GGA-PBEsol run on Li2YLuS4 (space group I-4m2) finished: longitudinal sound velocity vl (polycrystalline) = 5.149 km/s, transverse acoustic velocity vT in polycrystalline form = 3.066 km/s, Debye temperature ΘD from the average sound velocity = 376.6 K
r²SCAN+D3(BJ) run on tetragonal HfCuAl2 (space group P4/mmm), Zr(Hf), site fraction 1/8 finished: density of states within about 0.4 eV of the Fermi energy = 0.347 states/eV per atom
r²SCAN+rVV10 run on Si2GeSn (space group P2/m), (100) surface, 20.0 Å film, hydrogen-capped finished: ionization potential = 4.2 eV
HSE run on C3NH5Br, 2D sheet finished: calculated maximum gap around the Fermi energy = 5.001 eV, calculated highest occupied to lowest unoccupied eigenvalue gap = 5.001 eV
HSE run on orthorhombic Na2AuBi (space group Cmcm) finished: calculated maximum gap around the Fermi energy = 0.669 eV, calculated highest occupied to lowest unoccupied eigenvalue gap = 0.669 eV
SevenNet-0 (machine-learned potential) run on Ba3SiGe2O9 (space group R-3m) finished: formation energy per atom = -2.4 eV atom⁻¹
LDA run on monoclinic AuCoS2(010) (space group P2/c), film thickness 6.6 Å finished: work function φ = 5.1 eV
r²SCAN+rVV10 run on triclinic Sn2WMo2S10 (space group P1), Bi(Sn), site fraction 1/4 finished: substitution energy = 0.7 eV